Computed values

## CoNiGe2 (Pmn21)
DFT-r2SCAN results
electronic DOS in a window of about ±0.4 eV centered on the Fermi energy: 0.396 states/eV per atom

## ordered In0.4Ga0.6Sb (P1), neutral missing gallium atom (site 2 of 3), 30-atom supercell, referenced to the pure elements
DFT-PBE results
remark: doubtful
ΔE_f: 1.97 eV